Simulation summary

ordered Sr$_{0.5}$Ca$_{0.5}$Sb$_2$ in P$\bar{1}$, +1% biaxial strain parallel to (001) by DFT-PBEsol (remark: doubtful) → electronic density of states near the Fermi level (within about 0.4 eV) 0.306 states/eV per atom
La6As2Se3S in C2 by hybrid DFT (HSE06) → electronic density of states near the Fermi level (within about 0.4 eV) 0.381 states/eV per atom
AlB2-type YB2 in P6/mmm by DFT (r2SCAN) → electronic density of states near the Fermi level (within about 0.4 eV) 0.296 states/eV per atom, orientationally averaged unscreened plasma frequency 5.219 eV, ħω_p,ab 5.406 eV, intraband plasma frequency ω$_p$ (E ∥ c) 4.821 eV, direction-averaged ρλ 12.19 10⁻¹⁶ Ω m², ρλ perpendicular to the c-axis 11.16 10⁻¹⁶ Ω m²
PtFe$_2$Pd in P4/mmm by TPSS → electronic density of states near the Fermi level (within about 0.4 eV) 0.728 states/eV per atom, spin polarization ratio near the Fermi energy -53.11 %, highest spin magnetic moment among all atomic sites 2.966 Bohr magnetons
ZrAu2CuZn2 in C2/m by HSEsol → electronic density of states near the Fermi level (within about 0.4 eV) 0.435 states/eV per atom
L10-ordered IrMn, +0.75% [001] uniaxial strain by vdW-DF-C09 → electronic density of states near the Fermi level (within about 0.4 eV) 1.096 states/eV per atom, highest spin magnetic moment among all atomic sites 2.534 Bohr magnetons
CrRh2 in C2/m by HISS → electronic density of states near the Fermi level (within about 0.4 eV) 0.404 states/eV per atom, spin polarization ratio near the Fermi energy -32.98 %, highest spin magnetic moment among all atomic sites 3.872 Bohr magnetons
La$_5$YAu$_4$Ag$_2$ in I4mm by DFT (LDA) → electronic density of states near the Fermi level (within about 0.4 eV) 0.971 states/eV per atom
Ti$_3$Mo$_2$Ge$_3$C$_8$ in P3m1 by hybrid DFT (HSE06) → electronic density of states near the Fermi level (within about 0.4 eV) 0.229 states/eV per atom
Sc$_4$Zn$_3$AgSn$_4$ in Imm2 by DFT (r2SCAN) → electronic density of states near the Fermi level (within about 0.4 eV) 0.402 states/eV per atom
Ca$_3$La$_3$AlGa$_2$Si$_3$ in C2 by rVV10 → electronic density of states near the Fermi level (within about 0.4 eV) 0.579 states/eV per atom
Hf$_2$V in P4/nmm by HSEsol → electronic density of states near the Fermi level (within about 0.4 eV) 0.799 states/eV per atom
TiMo$_3$S$_5$Se$_3$ in P3m1 by rVV10 → electronic density of states near the Fermi level (within about 0.4 eV) 0.527 states/eV per atom, arithmetic mean of the Voigt and Reuss shear moduli 30.92 GPa, E$_{VRH}$ 76.42 GPa, elastic stiffness constant C$_{11}$ 145.0 GPa, elastic stiffness constant C$_{12}$ 17.78 GPa, elastic stiffness constant C$_{13}$ 21.90 GPa
SnTiTe$_4$ in P2/m by DFT (LDA) → electronic density of states near the Fermi level (within about 0.4 eV) 0.604 states/eV per atom
CaZnGe in Cmcm by optB88-vdW → electronic density of states near the Fermi level (within about 0.4 eV) 0.270 states/eV per atom
ReSSe in P3m1 by DFT (LDA) → electronic density of states near the Fermi level (within about 0.4 eV) 0.907 states/eV per atom
CaMg2La in Immm by DFT (LDA) → electronic density of states near the Fermi level (within about 0.4 eV) 0.957 states/eV per atom
CdHg3Se4 in Pm-3m by hybrid DFT (HSE06) → electronic density of states near the Fermi level (within about 0.4 eV) 0.321 states/eV per atom, maximum phonon frequency at Γ (simulation cell) 153.1 1/cm
MnNi$_4$ in I4/m by PBEsol+SOC → electronic density of states near the Fermi level (within about 0.4 eV) 1.381 states/eV per atom, highest spin magnetic moment among all atomic sites 3.116 Bohr magnetons, largest magnitude of the atomic orbital moment μ$_L$ 0.038 Bohr magnetons [experiment: Ni0.8Mn0.2 (alloy): ordered moment 0.98 μB (for Mn, 96 K, in 20 kOe field, neutron diffuse scattering)]
Zr$_6$Ti$_4$CuAg in I4/mmm by DFT (r2SCAN) → electronic density of states near the Fermi level (within about 0.4 eV) 1.082 states/eV per atom
SrYAl4 in F-43m by AM05 → electronic density of states near the Fermi level (within about 0.4 eV) 0.547 states/eV per atom
Ca$_4$Ir$_2$PdPtZn$_2$ in Cm by LAK → electronic density of states near the Fermi level (within about 0.4 eV) 0.341 states/eV per atom
CaNiRuGe$_2$ in I$\bar{4}$m2 by DFT (r2SCAN) → electronic density of states near the Fermi level (within about 0.4 eV) 0.399 states/eV per atom
MoTeS$_4$ in P2/m by r²SCAN+rVV10 → electronic density of states near the Fermi level (within about 0.4 eV) 0.198 states/eV per atom, spin polarization ratio near the Fermi energy 95.84 %, maximum phonon frequency at Γ (simulation cell) 317.3 1/cm, highest spin magnetic moment among all atomic sites 1.758 Bohr magnetons